Calculated properties

According to PET-OMAD-S (machine-learned potential), Ba4In2Te5Se3 in #1 has a volume of 34 Å³ per atom. According to DFT-r2SCAN, Sb substituting for Te in Ba2SeTe in R-3m (1 in 7) has a net spin moment of the cell of 1 μB. According to vdW-DF2, Te substituting for Se in a sheet of Mg2SeI2 (1 in 7) has an electron affinity of 3.9 eV. At the DFT-HSE06 level, Ti3Ta3GeSi2 in #189 shows a bulk modulus of 192 GPa. At the mBEEF level, a neutral Al antisite on the P site in Ga2AlN2P in #44 (30-atom host supercell, chemical potentials taken from the elemental phases) (remark: doubtful: it includes the strain energy of another functional's geometry) shows a defect formation energy of 3.1 eV. At the DFT-HSE06 level, Sc6RuTeSe in P-6 (remark: doubtful: it includes the strain energy of another functional's geometry) shows an energy of formation of -0.9 eV per atom. According to DFT-r2SCAN, In3Al6B2C in #12 has a volume of 18 Å³ per atom. According to DFT-PBEsol, a neutral Mo interstitial in BaMoO3 in P63/mmc (40-atom cell) has a density of states within about 0.4 eV of the Fermi level of 0.371 states/eV per atom. At the DFT-HSE06 level, a (100) thin film of RhNi3 (film thickness ca. 8 Å, {0001} surface in the underlying hexagonal setting) shows a density of states within about 0.2 eV of the Fermi level of 0.288 states/eV per atom, a spin polarisation near the Fermi level of -20.06 % and a largest spin moment on one atom of 1.100 μB. According to r2SCAN+rVV10, a neutral vacant Se site (site 2 of 7) in TaMo3Se7Te in #156 (supercell size: 36 atoms) has a density of states within about 0.4 eV of the Fermi level of 0.163 states/eV per atom. At the DFT-HSE06 level, La3Bi2S in P-3m1 shows a calculated band gap of 0.0 eV. According to DFT-PBEsol, the (11-20) Ta3C2 surface in #166 (film thickness 10.9 Å) has a work function of 3.8 eV. According to DFT-r2SCAN, Pd7CuP2 in #139 has an energy of formation of -0.4 eV per atom. According to DFT-PBEsol, C54 TiSi2 in Fddd has a density of states within about 0.4 eV of the Fermi level of 0.360 states/eV per atom. At the r2SCAN+SOC level, a substitutional Cd impurity at the Au site in Y3Ru2Au in #123 (1 in every 4 substituted) shows a density of states within about 0.4 eV of the Fermi level of 0.505 states/eV per atom. At the DFT-r2SCAN level, the (001) Y3Te2S2 surface in #12 (film thickness 14.4 Å) shows a density of states within about 0.2 eV of the Fermi level of 0.264 states/eV per atom. According to DFT-HSE06, the (100) α-ThCl4 surface (film thickness 6.4 Å) (remark: doubtful: the cells may differ in a second way, such as a distortion that only some of them made, so their differences needn't come from the stated change) has a surface energy of 0.1 J/m². According to DFT-PBEsol, a neutral Ni antisite on the Pt site (site 2 of 2) in MnFePt2Ni12 in #123 (supercell size: 32 atoms) (remark: doubtful: the average over energy may be far from the value at the Fermi level itself, and can even change the other way) has a spin polarisation near the Fermi level of -42.16 %. At the DFT-PBEsol level, the (10-10) MgSc4PtCu2 surface in #166 (film thickness 6.7 Å) shows a surface energy of 1.5 J/m². At the MS1 level, Mo2Si3C5 in Imm2 (remark: doubtful: it includes the strain energy of another functional's geometry) shows an energy of formation of 0.4 eV per atom. At the DFT (LDA) level, the (100) CaPdNiP2 surface in #119 (film thickness 8.0 Å) (remark: doubtful: it includes the strain energy of another functional's geometry) shows a surface energy of 1.3 J/m². At the DFT (LDA) level, the (100) YIrZn surface in #63 (film thickness 8.3 Å) shows a calculated band gap of 0.0 eV. According to MS-PBEl, a neutral vacant Cu site in Cs2AgCuO4 in #38 (32-atom host supercell, chemical potentials taken from the elemental phases) (remark: doubtful: it includes the strain energy of another functional's geometry) has a defect formation energy of 4.4 eV. According to DFT-r2SCAN, a neutral Nb antisite on the Ta site (site 1 of 2) in Ta2NbWSi8 in #10 (supercell size: 24 atoms) has a density of states within about 0.4 eV of the Fermi level of 0.248 states/eV per atom.